First-principles data

crystal & symmetry & case & theory & remark & result \\
\hline
corundum (Al2O3) & - & O-site Cl adjacent to Al-site Mg (Cl_O–Mg_Al), charge +1, spin 1/2, about C1 symmetry, nucleus: Al with 6 O at 1.86 to 1.96 Å, 1.96 Å from the atom with the most spin & PBEsol on HSE06 geometries & this charge is never the stable one & ²⁷Al C_Q 2.97 MHz; Voronoi spin population of the atom -0.003 electrons \\
tetragonal GeO2 & - & oxygen divacancy (V_O–V_O), charge +1, spin 1/2, about C2h symmetry, nucleus: O with 3 Ge at 1.85 to 1.95 Å, 3.14 Å from the atom with the most spin, mean of 4 alike & HSE06 hybrid DFT & - & ¹⁷O isotropic hyperfine coupling constant -10.5 MHz; electron–nuclear dipolar coupling constant T for ¹⁷O (A∥ = A_iso + 2T) -1.91 MHz; ¹⁷O quadrupole coupling constant 7.34 MHz; quadrupole asymmetry parameter 0.24; Voronoi spin population of the atom 0.016 electrons; s contribution to the site's PAW-sphere spin magnetisation 0.001 electrons \\
reaction Ni(dmap)2* → Ni(CH3N(CH3)CH2C(CH3)O)(dmap)* + H* on Al/Ni-terminated NiAl(110) precovered with 2.4 CH3 per nm² & - & 1.64 nm² cell, dmap: 1-dimethylamino-2-propoxide & optB88-vdW//rev-vdW-DF2 & the same calculation in rev-vdW-DF2 missed its lab check on clean surfaces' barriers; any barrier to entering the layer is left out & apparent activation barrier, referenced to the gas-phase reactant -0.72 eV \\
slab of Ge(111) whose top-layer atoms are each capped with one H & - & etch step (*Ge)SiBr3 + H2O(g) → *GeH + SiBr3(OH)(g) (H2O breaking the last Si-Ge back bond), simulation cell of 1.25 nm² & r2SCAN+rVV10 & this method missed its lab check on barriers & activation energy from the adsorbed state 1.65 eV; transition-state energy relative to the separated reactants 1.42 eV; activation energy of the reverse reaction starting from the adsorbed products 2.13 eV; overall barrier height (greatest energy of any state above any preceding one, desorption steps included) 1.65 eV \\
H diffusion along the coincidence interface of Ir(111) with two sheets of graphene & - & matched at 13:16 surface cells, rotated by 13.9°, graphene strained by -0.5% and -0.5% & r2SCAN+rVV10 & the same calculation in r2SCAN missed its lab check; an idealized interface & Q ∥ [-101] (incl. any defect formation) 0.09 eV; Q ∥ [1-21] (incl. any defect formation) 0.09 eV; activation energy difference relative to bulk diffusion, along the easiest direction -0.25 eV; activation enthalpy of s·δ·D_gb relative to volume diffusion, lowest-energy direction -1.72 eV \\
VN & P-6m2 & Sn diffusion via vacancies, N-site substitutional–vacancy pair, vacancy also on the N site & PBEsol on r2SCAN geometries & not checked against measurements; a structure wasn't relaxed in its final electronic state & solute–vacancy binding enthalpy at 0 K (positive when the pair is bound) 0.75 eV \\
amorphous In-Ga-Zn-O (In:Ga:Zn = 5:1:3) & - & In atom (bonded to 5 O at 2.08 to 2.32 Å) (the higher in coupling of 2 such), undefected host, quenched structure no. 6 & r2SCAN with semicore states & such values missed their lab check, which had only other elements; a learned potential made the glass & C_Q (e²qQ/h) of ¹¹⁵In 326 MHz \\
W substituting for Si at the Σ5 (310)[001] symmetric tilt grain boundary in fluorite CoSi2 & - & 1.12 solute atoms per nm² & r2SCAN meta-GGA & a lower structure may exist & shortest tungsten-silicon distance 2.43 Å; shortest tungsten-cobalt distance 2.55 Å; Bader-analysis charge state of the tungsten solute (negative = electrons gained) 0.50 e; solute-induced expansion normal to the boundary (relative to the clean boundary) -0.04 Å \\